First-principles data

[DFT-r2SCAN] Si2GeSn (space group P3m1) (remark: doubtful): DOS within ~0.2 eV of E_F = 0.018 states/eV per atom
[r2SCAN+SOC] RuMo (space group P-6m2, hexagonal): DOS within ~0.2 eV of E_F = 0.842 states/eV per atom, average electron speed at the Fermi level = 5.254 10⁵ m/s
[PBE+SOC] Au (space group Fm-3m): DOS within ~0.2 eV of E_F = 0.298 states/eV per atom, average electron speed at the Fermi level = 12.80 10⁵ m/s
[DFT-PBE] CaF2-type nickel disilicide, (111) slab, slab thickness = 12.6 Å: DOS within ~0.2 eV of E_F = 0.322 states/eV per atom
[DFT (LDA)] SnCu3, (0001) slab, ~9 Å thick: DOS within ~0.2 eV of E_F = 0.277 states/eV per atom
[DFT-r2SCAN] W2MoGe2Si4 (space group C2/m), (010) surface, 4.6 Å film: DOS within ~0.2 eV of E_F = 0.521 states/eV per atom
[DFT-PBEsol] ZnLi, (111) slab, ~14 Å thick: DOS within ~0.2 eV of E_F = 0.402 states/eV per atom
[DFT-r2SCAN] Pt2Mo-type Ni2V, (010) slab, slab thickness = 8.8 Å: DOS within ~0.2 eV of E_F = 1.177 states/eV per atom
[AM05] WC-type niobium mononitride: DOS within ~0.2 eV of E_F = 0.117 states/eV per atom
[DFT-PBE] In, (110) film, about 15 Å thick, with Sn for the outermost In (remark: doubtful): DOS within ~0.2 eV of E_F = 0.612 states/eV per atom
[DFT (LDA)] IrSn2 (space group Fm-3m): DOS within ~0.2 eV of E_F = 0.442 states/eV per atom, average electron speed at the Fermi level = 7.497 10⁵ m/s
[AM05] C14 Laves phase Mg2Ba, (10-10) slab, slab thickness = 16.8 Å: DOS within ~0.2 eV of E_F = 0.803 states/eV per atom